DFT results

Substitutional arsenic on the silicon site (next to 4 Si) in Si<sub>2</sub>Sn (space group I-4m2) (12.5% As) was studied in GGA-PBE, where its unit-cell edge length a equals 4.207 Å, its lattice parameter c equals 17.43 Å, its mean dopant–neighbour distance over the 4 closest atoms equals 2.525 Å and its volume change per atom equals 2.131 %.

Within optB88-vdW, a neutral oxygen vacancy defect (4-fold site) in ferroelectric orthorhombic hafnia (24-atom cell, Hf-rich) (remark: doubtful: it includes the strain energy of another functional's geometry) is found to have a defect formation energy of 0.8 eV.

Within GGA-PBE, BiSbSeTe<sub>2</sub>(010) surface (space group Cm) (8.5 Å film) is found to have an ionisation energy of 5.1 eV.

A neutral oxygen vacancy defect (next to 3 Al and 1 Cu) in AlCu<sub>2</sub>GaO<sub>4</sub> (space group P-3m1) (32-atom cell, from the pure elements) was studied in GGA-PBEsol, where its defect formation energy equals 5.7 eV.

A thin (0001)-oriented layer of silicon nitride (Si<sub>3</sub>N<sub>4</sub>) (about 7 Å thick, with P for the outermost N) was studied in GGA-PBEsol, where its ⟨d<sub>NN</sub>⟩ equals 1.713 Å, its thickness excluding van der Waals radii equals 8.107 Å and its nearest-neighbor distance between a substituted site and the rest of the film equals 2.254 Å.

MnNi<sub>2</sub>P<sub>2</sub>Sc(010) surface (space group Pmc2<sub>1</sub>) (13.7 Å film) was studied in GGA-PBE, where its net magnetization equals 0.5 μB per atom.

The (100) surface of LaNiGa2 (space group Cmmm) (6.4 Å film) was studied in r²SCAN, where its near-Fermi-level density of states (DOS, window half-width ≈ 0.2 eV) equals 0.809 states/eV per atom.

LuNi<sub>4</sub>P<sub>2</sub>(001) surface (space group P4<sub>2</sub>/mnm) (3.5 Å film) was studied in GGA-PBEsol, where its electron work function equals 4.4 eV.

Within GGA-PBEsol, Mg<sub>2</sub>O<sub>12</sub>SnZn<sub>9</sub> (space group P31m) is found to have an average electron effective mass of 0.27 mₑ.

Within GGA-PBE, substitutional carbon on the nitrogen site in rock salt scandium mononitride (space group Fm-3m) (1 in 16) (remark: doubtful: the moment doesn't fit the electron count, so bands are partly filled on this k-mesh) is found to have a total magnetic moment per cell of 0.778 μB and a largest local spin magnetic moment μ<sub>spin</sub> of 0.195 μB.

Substitutional tellurium on the arsenic site in Al<sub>3</sub>AsP<sub>2</sub> (space group P3m1) (1 in 4) was studied in r2SCAN+D3(BJ)-ATM (remark: doubtful), where its total magnetic moment per cell equals 0.004 μB and its largest local spin magnetic moment μ<sub>spin</sub> equals 0.000 μB.

The (010) surface of HfGe2 (space group Cmcm) (14.7 Å film) was studied in GGA-PBEsol, where its electron work function equals 4.3 eV.

P substituting for C (site 6 of 6) in SnSi5C6 (space group P3m1) (5.56% P) was studied in GGA-PBE, where its calculated largest spacing between adjacent energy levels near the Fermi level equals 0.883 eV and its calculated energy separation between the highest filled and lowest empty states equals 0.000 eV.

Within GGA-PBE, In<sub>4</sub>MnNi<sub>8</sub>Re<sub>3</sub> (space group Pm-3m) is found to have a volumetric mass density of 11.32 g/cm3, a ⟨d<sub>NN</sub>⟩ of 2.603 Å, a unit-cell edge length a of 6.093 Å, an avg. distance from Mn to its 8 NNs of 2.709 Å and an avg. distance from Re to its 8 NNs of 2.615 Å.

S<sub>4</sub>SnTi (space group Imma) was studied in GGA-PBEsol, where its E<sub>f</sub> equals -0.8 eV per atom.

Within GGA-PBE, a thin (11-20)-oriented layer of indium(III) nitride (InN) (about 7 Å thick, with Sc for the outermost In) is found to have a calculated E<sub>g</sub> of 1.5 eV.

Within Stillinger-Weber (force field), Cd2SeS (space group P-4m2) is found to have a bulk elastic modulus of 57 GPa.

C substituting for N (site 2 of 4) in MoWN2 (space group P3m1) (1 in 16) was studied in GGA-PBE, where its near-Fermi-level density of states (DOS, window half-width ≈ 0.4 eV) equals 0.371 states/eV per atom.

N<sub>4</sub>Ti<sub>7</sub>Zr(010) surface (space group Amm2) (7.0 Å film) was studied in revPBE, where its near-Fermi-level density of states (DOS, window half-width ≈ 0.2 eV) equals 0.889 states/eV per atom.

Within LDA, CoCuFe<sub>2</sub>(110) surface (space group Pmmm) (8.0 Å film) (remark: doubtful) is found to have a near-Fermi-level density of states (DOS, window half-width ≈ 0.2 eV) of 1.084 states/eV per atom and a spin polarisation near the Fermi level of -41.95 %.

Within r2SCAN+rVV10, AsBrZn<sub>2</sub>(11-20) surface (space group R3m) (8.1 Å film) is found to have a surface energy γ of 0.4 J/m².

A neutral Pt vacancy in Fe3Pt4Ni5 (space group P2/m) (24-atom cell) was studied in GGA-PBEsol, where its avg. 1NN radial relaxation around the defect (+ outward, − inward) equals -0.059 Å and its largest displacement of a host atom equals 0.117 Å.

A neutral nitrogen vacancy defect (site 3 of 8) in Ge<sub>5</sub>N<sub>8</sub>Si (space group Pm) (28-atom cell, from the pure elements) was studied in LDA (remark: doubtful: it includes the strain energy of another functional's geometry), where its defect formation energy equals 3.4 eV.

Within GGA-PBEsol, AlCoNbRu(110) surface (space group P4mm) (6.5 Å film) is found to have a calculated E<sub>g</sub> of 0.0 eV.

Au substituting for Ag in SmAgCu4 (space group F-43m) (1 in 4) was studied in PET-OMat-S (machine-learned potential) (remark: not the ground state), where its ΔE<sub>sub</sub> equals -0.6 eV.

Within PW91, substitutional germanium on the antimony site (6-fold site) in a sheet of antimony triselenide (Sb<sub>2</sub>Se<sub>3</sub>) (4.17% Ge) is found to have an ionisation energy of 5.1 eV.

Within GGA-PBE, AuCu<sub>3</sub>Sn<sub>4</sub> (space group C2/m) is found to have a mean atomic volume of 20 A^3/atom.

Within MACE-MPA-0 (machine-learned potential), CoNiPt2 (space group I4/mmm) is found to have a G<sub>H</sub> of 99.05 GPa, an E<sub>Hill</sub> of 260.8 GPa, an ω<sub>max</sub>(Γ) of the simulation cell of 213.8 cm^-1, an excess enthalpy over a mechanical mixture of P4/mmm CoPt and P4/mmm NiPt of -7.864 meV atom⁻¹, a polycrystalline Poisson's ratio ν (Hill average) of 0.317 and a polycrystalline longitudinal elastic wave velocity v<sub>l</sub> of 4.860 km s⁻¹.

Within r2SCAN+D3(BJ), MoNb<sub>2</sub>Se<sub>8</sub>W (space group Pmm2) is found to have a unit-cell edge length a of 3.384 Å, a b-axis lattice constant of 12.85 Å and a lattice parameter c of 5.858 Å.

NbO<sub>8</sub>Ta<sub>2</sub>W (space group P-1) was studied in LDA (remark: doubtful: it includes the strain energy of another functional's geometry), where its E<sub>f</sub> equals -2.9 eV per atom.

GeSiTi<sub>2</sub> (space group P2/m) was studied in r²SCAN, where its near-Fermi-level density of states (DOS, window half-width ≈ 0.2 eV) equals 0.505 states/eV per atom and its average electron speed at the Fermi level equals 3.618 10⁵ m/s.

O3-type sodium chromium disulfide was studied in r²SCAN, where its net magnetization equals 0.8 μB per atom.